When OsSbAs in Pmn2$_1$ is calculated with r²SCAN+rVV10, the crystal density is 11.20 g cm⁻³, the energy relative to the most stable decomposition products is 21 meV/atom and the cohesive energy per atom is 4.97 eV atom⁻¹.
We ran r²SCAN on Mg$_4$HfRu$_6$As$_6$ in Im$\bar{3}$m and found that its crystal density is 7.94 g cm⁻³, its cohesive energy per atom is 4.39 eV atom⁻¹ and its Fermi-level density of states is 0.385 per eV per atom.
When K$_2$Pt$_3$Ge$_4$ in I4/mmm is calculated with r²SCAN+rVV10, the crystal density is 8.06 g cm⁻³, the energy relative to the most stable decomposition products is 106 meV/atom, the cohesive energy per atom is 4.39 eV atom⁻¹ and the Fermi-level density of states is 0.38 per eV per atom.
We ran r²SCAN on GdHf$_{16}$(PN$_4$)(CN$_2$)$_9$N$_{14}$ in P3 and found that its crystal density is 7.82 g cm⁻³, its energy relative to the most stable decomposition products is 17 meV/atom and its cohesive energy per atom is 6.80 eV atom⁻¹.